We ran r2SCAN meta-GGA on Co4Ga3Ge (cobalt gallium germanide) (No. 146) and found that its maximum magnetic moment on an individual atom is 0.98 μ_B, its J_s is 0.38 T, its abs((N_↑ − N_↓)/(N_↑ + N_↓)) at E_F is 72 % and its energy advantage of parallel spin alignment over the best alternative arrangement is 21 meV per magnetic atom.
When C14 Fe2Hf is calculated with r²SCAN+DMFT at 600 K with a fixed double counting, paramagnetic, with an assumed rate for phonons, the ρ_DMFT(600 K) is 114 μΩ-cm.
When orthorhombic perovskite TaNaO3 (No. 62) is calculated with PBE0, the high-frequency dielectric constant is 4.35, the lowest Γ-point optical vibrational wavenumber is 55 1/cm and the top of the phonon spectrum at Γ with the LO–TO correction applied is 967 1/cm.
We ran r²SCAN, with independent particles on ZrPdSb (zirconium palladium antimonide) (No. 62) (gap: HSE06) and found that its thickness needed to block 193 nm light to OD 3 is 49 nm, its refractive index n of the film at 193 nm is 1.90 and its k_film(193 nm) is 2.14.
We ran r2SCAN meta-GGA on Y4Si3Se (No. 139) and found that its B_0 is 72 GPa.
We ran r²SCAN+U, Reuss's bound at 300 K on CoLi4TeO6 (No. 5) and found that its r2SCAN+U Reuss bulk modulus B_R at 300 K is 85.6 GPa.
When CoGa3 (P42/mnm) is calculated with r2SCAN meta-GGA, the hyperbolic window width ΔE is 0.00 eV, the CIE 1976 a,b chroma is 3, the CIE L* is 74.9, the a* (+ red, − green) is 0.00, the b* color value (+ yellow, − blue) is -3 and the smallest principal value of ħω_p is 2.46 eV.
When the intermetallic AgCd7 (0001) surface (No. 187) is calculated with DFT (PBEsol), the surface energy σ is 0.46 J m-2.